First-principles data

DFT (r2SCAN) predicts that a neutral Ge-on-Ti antisite in Ti4Ir7Ge6 (space group Im-3m) (34-atom cell) (remark: doubtful: the average over energy may be far from the value at the Fermi level itself, and can even change the other way) has an electronic DOS in a window of about ±0.4 eV centered on the Fermi energy of 0.478 states/eV per atom. DFT (r2SCAN) predicts that a Ni dopant on a Pt site (NiPt) in ZrPtSi (space group P6<sub>3</sub>mc) (1 in 12) has an electronic DOS in a window of about ±0.4 eV centered on the Fermi energy of 0.241 states/eV per atom. PBEsol+U gives Cl substituting for O in UO2 (space group Fm-3m) (1 in 16) (remark: doubtful: the cells may be in different spin or electronic states, so their differences needn't come from the stated change) an electronic DOS in a window of about ±0.4 eV centered on the Fermi energy of 0.210 states/eV per atom. WC gives TiS (space group P-6m2) an electronic DOS in a window of about ±0.4 eV centered on the Fermi energy of 0.351 states/eV per atom. vdW-DF-C09 gives Mg<sub>12</sub>PdIn<sub>3</sub> (space group P4/mmm) an electronic DOS in a window of about ±0.4 eV centered on the Fermi energy of 0.409 states/eV per atom. DFT (r2SCAN) predicts that a Nb dopant on a Hf site (NbHf) in ScHfPt<sub>4</sub>Al<sub>2</sub> (space group P-6m2) (1 in 4) has an electronic DOS in a window of about ±0.4 eV centered on the Fermi energy of 0.466 states/eV per atom. DFT-PBEsol predicts that a neutral H interstitial in Sr3Ca2Al5Sn (space group P-6m2) (33-atom cell) has an electronic DOS in a window of about ±0.4 eV centered on the Fermi energy of 0.451 states/eV per atom. hybrid DFT (HSE06) predicts that a neutral Nb vacancy (VNb) in Nb<sub>2</sub>Cr<sub>3</sub>Al (space group R-3m) (24-atom cell) has an electronic DOS in a window of about ±0.4 eV centered on the Fermi energy of 0.542 states/eV per atom. HSEsol predicts that SrGa6 (space group P4/mmm) has an electronic DOS in a window of about ±0.4 eV centered on the Fermi energy of 0.257 states/eV per atom. DFT (r2SCAN) predicts that CrNiMo<sub>2</sub>B<sub>2</sub> (space group Pnc2) has an electronic DOS in a window of about ±0.4 eV centered on the Fermi energy of 0.648 states/eV per atom and an energy relative to the composition-weighted average of CrMoB and NiMoB in their P4/nbm forms of 25.07 meV/atom. DFT-PBEsol gives HfCuGe2 (space group P4/nmm) an electronic DOS in a window of about ±0.4 eV centered on the Fermi energy of 0.362 states/eV per atom. BEEF-vdW predicts that Ta<sub>3</sub>Nb<sub>2</sub>C<sub>5</sub> (space group Immm) has an electronic DOS in a window of about ±0.4 eV centered on the Fermi energy of 0.349 states/eV per atom. MS1 predicts that Nb<sub>2</sub>TiGe<sub>2</sub> (space group P4/mbm) has an electronic DOS in a window of about ±0.4 eV centered on the Fermi energy of 0.381 states/eV per atom. DFT (LDA) gives a neutral Ga vacancy (VGa) (site 3 of 5) in Ca<sub>2</sub>Ga<sub>7</sub>Ge (space group P-4m2) (30-atom cell) an electronic DOS in a window of about ±0.4 eV centered on the Fermi energy of 0.314 states/eV per atom. vdW-DF-cx gives a Cu dopant on a Ni site (CuNi) (3-fold site) in Ti<sub>4</sub>NbNi<sub>3</sub>Ge<sub>4</sub> (space group Pm) (1 in 6) an electronic DOS in a window of about ±0.4 eV centered on the Fermi energy of 0.698 states/eV per atom. BEEF-vdW predicts that Pd<sub>5</sub>Zn (space group P4/mmm) has an electronic DOS in a window of about ±0.4 eV centered on the Fermi energy of 1.207 states/eV per atom. DFT (r2SCAN) predicts that LaUAs2 (space group P4/mmm) has an electronic DOS in a window of about ±0.4 eV centered on the Fermi energy of 0.825 states/eV per atom and a DOS spin polarization near E<sub>F</sub> of 78.25 %. r2SCAN+SOC predicts that a Re dopant on a Mo site (Re<sub>Mo</sub>) in VMoC (space group P3m1) (25% Re) has an electronic DOS in a window of about ±0.4 eV centered on the Fermi energy of 0.478 states/eV per atom. r2SCAN+SOC gives Nb substituting for Zr in ZrCu2Ga (space group P63/mmc) (1 in 8) an electronic DOS in a window of about ±0.4 eV centered on the Fermi energy of 0.395 states/eV per atom. DFT (LDA) gives Hf<sub>3</sub>ZrTiSe<sub>10</sub> (space group Cm) an electronic DOS in a window of about ±0.4 eV centered on the Fermi energy of 0.207 states/eV per atom. HSE12s predicts that A15 V<sub>3</sub>Si (space group Pm-3n) has an electronic DOS in a window of about ±0.4 eV centered on the Fermi energy of 0.974 states/eV per atom. DFT-PBEsol gives substitutional Al (AlRu) in hcp Ru (space group P6<sub>3</sub>/mmc) (1 in 36) an electronic DOS in a window of about ±0.4 eV centered on the Fermi energy of 0.826 states/eV per atom. hybrid DFT (HSE06) predicts that Ba<sub>2</sub>Au<sub>6</sub>Ge<sub>3</sub> (space group P-62m) has an electronic DOS in a window of about ±0.4 eV centered on the Fermi energy of 0.344 states/eV per atom. DFT (r2SCAN) gives a neutral Ti vacancy (VTi) (next to 1 Al, 12 Fe and 3 Ti) in Ti<sub>3</sub>Fe<sub>8</sub>Al (space group R3m) (36-atom cell) (remark: doubtful: the average over energy may be far from the value at the Fermi level itself, and can even change the other way) an electronic DOS in a window of about ±0.4 eV centered on the Fermi energy of 0.600 states/eV per atom.